We ran r2SCAN-D4//PBE0-D3(BJ) on the gas-phase reaction As(NiPr2)3 → AsH(NiPr2)2 + iPrN=CMe2 (remark: not checked against measurements) and found that its reaction enthalpy at 298 K is 42.3 kJ/mol.
We ran RPA+rSE@PBEsol//r2SCAN+rVV10 on acetylacetone (enol) adsorbed on β-Si3N4(0001) with 6.0 OH and 6.0 NH per nm² (molecular adsorption, coverage 0.67 nm⁻²) (remark: not checked against measurements; the surface is metastable, as it has a lower form) and found that its adsorption energy (negative if bound) is -0.74 eV.
When a Si atom (in H7NSi3; bonded to 2 H and N, and to Si and Ti of the surface) of reacted trisilylamine (split into H8NSi3 (on Si and Ti) and H (on Si and Ti)) on bare, unpassivated (001) surface of the C54 polymorph of TiSi$_2$ (adsorption density 0.64 nm⁻²) is calculated with RPBE ΔSCF on r2SCAN+rVV10 geometries (remark: not checked against measurements; the thin slab distorts; the surface is metastable, as it has a lower form; other products may be lower), the core-level Si 2p3/2 binding-energy shift (relative to Si bonded to 3 H and N in gaseous SiH3(NSi2H6), after adding the adsorbate-free surface's work function) is -2.81 eV.
When the fragmentation of an isolated AuCl(PF$_3$) molecule into AuCl⁻ and PF$_3$ upon electron attachment is calculated with r2SCAN-D4//ωB97X-D3(BJ) (remark: not checked against measurements), the thermochemical threshold energy at 0 K is 0.37 eV.